{"compound": "methylated amorphous SiO2 (a model of SiOCH), with 2.8 Si-CH3 and 1.4 OH per nm²", "system": "reaction [C8H17O3P]H* + Ru(EtCp)2 → [C8H17O3P]Ru(EtCp)* + EtCpH (Ru(EtCp)2 = bis(ethylcyclopentadienyl)ruthenium) at a full inhibitor layer of octylphosphonic acid (bound by OctPO3H2 + OH* → PC8H18O3* + H2O; 0.7 per nm²), 1.45 nm² cell, gas at 10 Pa", "method": "transition-state theory on r2SCAN+rVV10", "remark": "not checked against measurements; one patch of a glass that a learned potential made; the separated products may be too high; the slab may have a lower form; with estimated vibrations", "kB T² d ln k_des/dT for the gaseous product at 250 °C [eV]": 1.68, "log10 A (s⁻¹) for desorption of the gaseous product at 250 °C": 19.2, "log10 of the rate coefficient for desorption of the gaseous product in s⁻¹ at 250 °C": 3.1}